Computed values

compound & space group & case & theory & remark & result & expt. \\
\hline
triclinic Au$_4$SiGeO$_6$ & P1 & - & evGW0@PBEsol & - & median energy of the optical transitions 7.606 eV & - \\
monoclinic nickel zinc boride (Ni$_3$Zn$_2$B) & C2/m & P substituting for B, 1/6 substitution & HISS & - & density of states within about 0.4 eV of the Fermi level 0.271 states/eV per atom & - \\
rhombohedral iridium nickel silicide (IrNiSi$_4$) & R$\bar{3}$m & Sb substituting for Si (4-fold site), 1/16 substitution & OFR2 & doubtful: it includes the strain energy of another functional's geometry & substitution energy 1.6 eV & - \\
cubic In & P4$_1$32 & (001) surface, thickness t = 4.0 Å & hybrid DFT (HSE06) & doubtful: it includes the strain energy of another functional's geometry & surface energy 0.4 J/m² & In (I4/mmm): mean surface energy = 0.63 J/m² (generally measured just below melting point) \\
monoclinic Cs$_2$NH$_5$ & Cm & neutral H-site vacancy (site 1 of 4), 32-atom supercell & mBJ & - & net spin moment of the cell 1 μB; largest spin moment on one atom 0.007 μB & - \\
rhombohedral Ca$_2$SCl$_2$ & R$\bar{3}$m & two-dimensional crystal, 1-layer slab & TASK & - & electron affinity 2.3 eV & - \\
hexagonal intermetallic HfMnPd$_6$ & P6$_3$/mmc & Fe substituting for Mn, 1/4 substitution & DFT (PBEsol) & - & lattice constant a 5.541 Å; lattice constant c 8.984 Å; mean distance from the doped site to its 12 nearest neighbours 2.754 Å; change in volume per atom -0.130 % & - \\
TbScGe & - & (001) film, about 8 Å thick, with Lu for the outermost Tb & DFT (r2SCAN) & - & density of states within about 0.2 eV of the Fermi level 1.298 states/eV per atom & - \\